DFT results

Crystal & System & Theory & Remark & Result \\
\hline
amorphous In-Ga-Zn oxide (In:Ga:Zn = 2:1:1) & 18 Zn atoms, defect-free, quenched sample 5 & HSE06 on r2SCAN geometries & such values missed their lab check; a learned potential made the glass & absolute zinc-67 quadrupolar coupling C_Q averaged over all zinc atoms 20.7 MHz; magnitude of the ⁶⁷Zn quadrupole coupling constant C_Q averaged over the 16 atoms with 4 O nearest neighbors 20.0 MHz \\
amorphous InGaZnO4 & O atom (bonded to 2 In and 1 Zn; to 2 In, 1 Ga and 1 Zn without the defect; 3.66 Å from the defect) at interstitial H (charge -1; as a hydroxyl; nearest metals Ga at 2.4 Å, In at 2.6 Å, Ga at 2.7 Å, Zn at 2.8 Å and In at 3.3 Å) & HSE06 on r2SCAN geometries & such values missed their lab check; a learned potential made the glass; it may ionize in a larger cell; metals trap two of the electrons, and in HSE06 such forms are almost never as stable as charge +1 & nuclear quadrupole coupling constant C_Q of ¹⁷O 4.55 MHz \\
a free-standing (010) film of 10 cation layers cut from β (C2/m) Ga2O3 & indexed on a 12.2 × 3.0 × 5.8 Å cell, with 7 HF taken up on each face per 69 Å² cell & r2SCAN+rVV10 & not checked against measurements & avg. bond length of surface F (bound to 1 cation) 1.86 Å; ⟨q_Bader⟩ for surface F coordinated by 1 cation -0.77 e; average surface M–F_2c bond length 1.97 Å; average net atomic charge (Bader) of surface fluorine with 2 cation neighbors -0.76 e; average surface M–F_3c bond length 2.08 Å; average net atomic charge (Bader) of surface fluorine with 3 cation neighbors -0.79 e \\
O₃ on non-crystalline SiO₂ with 2.1 O–SiMe3 and 2.1 OH per nm² & non-dissociative adsorption, θ = 0.69 nm⁻² & HSE06-D3//r2SCAN+rVV10 & not checked against measurements; one small patch, and a learned potential made the glass; the surface is metastable, as it has a lower form; at best metastable, as a reacted form is lower in r2SCAN+rVV10 & binding energy to the surface (negative if bound) -0.17 eV \\